According to rev-vdW-DF2, CHC(CF3)O adsorbed on the Rh (100) facet has a net Bader charge on the adsorbate of -0.71 e, a work function change on adsorption (one adsorbate per 1.16 nm²) of 0.20 eV and a highest harmonic wavenumber of the adsorbate of 3017 cm-1.